Simulation summary

Task: estimate the HISS result for a (10-11) slab of trigonal copper tin phosphide (Cu$_{2}$SnP$_{2}$) (P-3m1) (5.9 Å slab).
Answer: work function 5.06 eV

Q: What does r²SCAN+SOC give for the (311) surface of fluorite-type PtAl2 (Fm-3m) (14.2 Å film)?
A: The work function is 4.43 eV.

Task: estimate the optB88-vdW result for a sheet of PtInF6 (C2/m) (1 layer).
Answer: work function 6.60 eV

Q: What does DFT-PBEsol give for the (10-10) surface of LuRe2 (P63/mmc) (4.6 Å film)?
A: The work function is 3.50 eV.

Task: estimate the PBEsol+SOC result for a (10-10) slab of trigonal Sr$_{2}$Ni$_{3}$ intermetallic (P-3m1) (3.5 Å slab).
Answer: work function 3.28 eV

Q: What does DFT-HSE06 give for the (110) surface of Mg4MnPd5 (P4/mmm) (8.5 Å film) (remark: not the ground state)?
A: The work function is 3.97 eV.

Q: What does DFT-PBEsol give for a (110)-oriented slab of SrLa$_{2}$ intermetallic (~8 Å thick, outermost Sr replaced by Eu)?
A: The work function is 2.81 eV.

Q: What does DFT-PBEsol give for a (100) slab of orthorhombic Ir$_{5}$Pt intermetallic (Cmmm) (7.7 Å slab)?
A: The work function is 5.70 eV.

Task: estimate the DFT (LDA) result for a (101) slab of tetragonal hafnium tin germanide (Hf$_{4}$SnGe) (P4/mcc) (4.2 Å slab).
Answer: work function 3.86 eV

Task: estimate the DFT (LDA) result for a (101) slab of tetragonal Ca$_{3}$Ag$_{2}$ intermetallic (P4/mbm) (11.4 Å slab).
Answer: work function 3.02 eV

Task: estimate the DFT-PBEsol result for a (110) slab of tetragonal Ti$_{4}$CoZn$_{3}$ intermetallic (P4/mmm) (8.5 Å slab).
Answer: work function 4.29 eV

Q: What does HISS+SOC give for a (100) slab of tetragonal SrMgPd$_{2}$Ga intermetallic (I-4m2) (6.3 Å slab)?
A: The work function is 3.60 eV.